Calculated properties

We ran a mean-field microkinetic model on r2SCAN+rVV10//rev-vdW-DF2 (worse than guessing on published processes) on thermal ALD of Co on Co(0001) from Co(CO)3(NO), then (CH3)3CNH2 (doses: 10 Pa for 2 s then 100 Pa for 10 s, with 5 s purges) (remark: this model missed its lab check; the model has no sink for the precursor's carbon, so any that stays limits growth; no growth of Co, with solid Co3O4 favoured; that may be false, as this functional puts deposition too far uphill) and found that its net Co growth per cycle (100 °C) is 0.00 atoms/nm².